{"compound": "titanium trisulphide (TiS3)", "space_group": "P2_1/m, no. 11", "method": "r2SCAN+rVV10", "formation energy [eV/atom]": -1.16}
{"compound": "MgNi4Pu", "space_group": "F-43m, no. 216", "method": "r2SCAN", "formation energy [eV/atom]": -0.26}
{"compound": "yttrium selenide fluoride (YSeF)", "space_group": "P6_3/mmc, no. 194", "method": "r2SCAN", "formation energy [eV/atom]": -3.14}
{"compound": "MgMn4O8", "space_group": "P-1, no. 2", "method": "r2SCAN+U", "formation energy [eV/atom]": -2.07}
{"compound": "As2NiO6Ti", "space_group": "R3, no. 146", "method": "r2SCAN+rVV10", "formation energy [eV/atom]": -1.91}
{"compound": "nickel(II) chromate (NiCrO4)", "space_group": "Cmcm, no. 63", "method": "HSE06", "formation energy [eV/atom]": -1.47}
{"compound": "ReV", "space_group": "Pm-3m, no. 221", "method": "PBE", "formation energy [eV/atom]": -0.35}
{"compound": "Na2Li2B2O5", "space_group": "Cmcm", "method": "r2SCAN", "formation energy [eV/atom]": -2.39}
{"compound": "FeSSb", "space_group": "P2_1/c, no. 14", "method": "PBE", "formation energy [eV/atom]": -0.30}
{"compound": "RbSi2As2", "space_group": "C2/m", "method": "r2SCAN", "formation energy [eV/atom]": -0.36}
{"compound": "Zn2BeO3", "space_group": "Cc", "method": "PBE", "formation energy [eV/atom]": -1.81}
{"compound": "magnesium dioxide (MgO2)", "space_group": "R-3m, no. 166", "system": "spin polarization neglected", "lab value": "MgO2 (Pa-3): formation enthalpy -622 kJ/mol (298 K)", "method": "r2SCAN+rVV10", "formation energy [eV/atom]": -1.84}
{"compound": "AgMgPdPt", "space_group": "F-43m, no. 216", "method": "r2SCAN", "formation energy [eV/atom]": -0.43}
{"compound": "AgI5Li4", "space_group": "I-4, no. 82", "method": "r2SCAN+rVV10", "formation energy [eV/atom]": -1.14}
{"compound": "LuMg3Pt3Sn2", "space_group": "Amm2, no. 38", "method": "PBE", "formation energy [eV/atom]": -0.74}
{"compound": "B2N3Ni2Sc3", "space_group": "I4/mmm, no. 139", "method": "r2SCAN", "formation energy [eV/atom]": -1.41}
{"compound": "Cu2SiTe3", "space_group": "Cc, no. 9", "method": "r2SCAN+rVV10", "formation energy [eV/atom]": -0.09}
{"compound": "Fe3O5", "space_group": "P-1, no. 2", "method": "r2SCAN+U", "formation energy [eV/atom]": -1.48}
{"compound": "CaCoIr", "space_group": "Imma, no. 74", "method": "r2SCAN", "formation energy [eV/atom]": -0.27}
{"compound": "Cs2CaF4", "space_group": "I4/mmm", "method": "PBE", "formation energy [eV/atom]": -3.23}
{"compound": "rubidium indium selenide (RbInSe2)", "space_group": "I-4m2, no. 119", "method": "r2SCAN+rVV10", "formation energy [eV/atom]": -1.08}
{"compound": "Ba2CoKO4", "space_group": "C2/c, no. 15", "method": "r2SCAN+U", "formation energy [eV/atom]": -2.13}
{"compound": "CsF4Tl", "space_group": "P4/mmm, no. 123", "method": "PBE", "formation energy [eV/atom]": -2.15}
{"compound": "BiPt3Se5", "space_group": "R3, no. 146", "method": "r2SCAN", "formation energy [eV/atom]": -0.40}